Calculated properties

According to band alignment (HSE06, as a correction to r2SCAN), the (001) surface plane of Ca1 N2 Ti1 in Pmmn (against: water) has a CBM energy above the H⁺/H₂ level at pH 7 (HSE06) of 2.42 eV, an OER driving force of photogenerated holes at pH 7 from HSE06 of -1.81 eV and a lesser of the available HER and OER overpotentials in neutral water at the HSE06 level of -1.81 eV.